Calculated properties

Q: What does DFT (PBE) give for Mn2STe in Pm?
A: The magnetic moment is 0.00 μ_B/atom.